Computed values

solid Cd(C6H12N2)(Me)2 (C6H12N2 has SMILES C1CN2CCN1CC2), molecular crystal, orthorhombic, sp. gr. Pnma, 4 f.u. per unit cell
functional: rev-vdW-DF2
remark: this method missed its lab check on differences between like compounds; this functional's sublimation energies depend on the pseudopotentials
static sublimation energy (no vibrations): 110.6 kJ/mol
sublimation enthalpy at 298 K: 105.4 kJ/mol
energy to separate the crystal into unrelaxed molecules: 115.4 kJ/mol
energy change of a free molecule on relaxing from its shape in the crystal: -4.8 kJ/mol

sublimation 1/3 Ag3(C5HF6N2)3(s) → AgC5F6HN2(g) (C5HF6N2 has SMILES FC(F)(F)c1cc(C(F)(F)F)[n-]n1), molecular crystal, P-1, Z = 2 (primitive cell), ordered model of the disordered structure
functional: rev-vdW-DF2
remark: this method missed its lab check on differences between like compounds; this functional's sublimation energies depend on the pseudopotentials
static sublimation energy (no vibrations): 252.1 kJ/mol
sublimation enthalpy at 298 K: 244.5 kJ/mol

solid In(C4H10NO)(tBu)2 (C4H10NO has SMILES CNCCC[O-]), molecular crystal, space group Pbcn, 8 formula units per primitive cell, hypothetical packing copied from the Ga analogue
functional: r2SCAN+rVV10//rev-vdW-DF2
remark: the same calculation in rev-vdW-DF2 missed its lab check on differences between like compounds
static sublimation energy (no vibrations): 127.8 kJ/mol
sublimation enthalpy at 298 K (estimated as the static energy minus 2RT): 122.8 kJ/mol

solid Cr(C8H11N)(CO)3 (C8H11N has SMILES CN(C)c1ccccc1), crystalline molecular solid, P-1 symmetry, primitive-cell Z = 4
functional: PBE0-D4//rev-vdW-DF2
remark: the same calculation in rev-vdW-DF2 missed its lab check on differences between like compounds
static sublimation energy (no vibrations): 113.7 kJ/mol
sublimation enthalpy at 298 K: 107.4 kJ/mol
D4 dispersion part of the static sublimation energy: 95.4 kJ/mol

solid Lu(C9H15O2)3(phen) (C9H15O2 has SMILES CC(C)C(=O)C=C([O-])C(C)C), molecular crystal, space group P21/c, 4 formula units per primitive cell, hypothetical packing copied from the Dy analogue
functional: rev-vdW-DF2
remark: this method missed its lab check on differences between like compounds; this functional's sublimation energies depend on the pseudopotentials
static sublimation energy (no vibrations): 197.7 kJ/mol
sublimation enthalpy at 298 K (estimated as the static energy minus 2RT): 192.8 kJ/mol
energy to separate the crystal into unrelaxed molecules: 223.1 kJ/mol
energy change of a free molecule on relaxing from its shape in the crystal: -25.4 kJ/mol

solid Ta(iPr-amd)(C5Me5)(NtBu), molecular solid, space group P212121, 4 formula units in the primitive cell
functional: PBE0-D4//rev-vdW-DF2
remark: the same calculation in rev-vdW-DF2 missed its lab check on differences between like compounds
static sublimation energy (no vibrations): 105.7 kJ/mol
sublimation enthalpy at 298 K (estimated as the static energy minus 2RT): 100.7 kJ/mol
D4 dispersion part of the static sublimation energy: 124.6 kJ/mol

sublimation In2(CH2SiMe3)4(dmae)2(s) → In2(CH2SiMe3)4(dmae)2(g) (CH2SiMe3 has SMILES C[Si](C)(C)[CH2-]), crystalline molecular solid, C2/c symmetry, primitive-cell Z = 2
functional: r2SCAN-D4//rev-vdW-DF2
remark: the same calculation in rev-vdW-DF2 missed its lab check on differences between like compounds
static sublimation energy (no vibrations): 146.7 kJ/mol
sublimation enthalpy at 298 K (estimated as the static energy minus 2RT): 141.8 kJ/mol
D4 dispersion part of the static sublimation energy: 108.6 kJ/mol

solid Os(C9H12)(acac)2 (C9H12 has SMILES C1=CC2CC=CC(C1)C2), molecular crystal, space group P-1, 2 formula units per primitive cell, hypothetical packing copied from the Ru analogue
functional: r2SCAN-D4//rev-vdW-DF2
remark: the same calculation in rev-vdW-DF2 missed its lab check on differences between like compounds
static sublimation energy (no vibrations): 124.2 kJ/mol
sublimation enthalpy at 298 K: 119.1 kJ/mol
D4 dispersion part of the static sublimation energy: 85.2 kJ/mol